Calculated properties

| Compound | System | Method | Remark | Solution energy at the lowest site (from the free gas, negative if bound, median over 5 cells) [eV] | Solution energy at the lowest site with zero-point energy (from the free gas, negative if bound, median over 5 cells) [eV] |
|---|---|---|---|---|---|
| amorphous La2Si2O7 | one Kr atom | r2SCAN+rVV10 | not checked against measurements; a learned potential made the glass; in some cells counted from a lower form of the glass | 0.37 | 0.39 |